Computed values

GaInO$_4$Zn (R3m), Co$_{\mathrm{In}}$ defect, ordered cell, defect charge +1, 1 unpaired spin; PBEsol (remark: its small supercell probably lowers the symmetry; sensitive to a small gap between the defect's levels); stretching force constant between Co and O (the 4 nearest O): 3.6 eV/Å²; stretching force constant between Co and O (the 5th nearest O): 2.7 eV/Å²; stretching force constant between Co and O (the 6th nearest O): 3.2 eV/Å²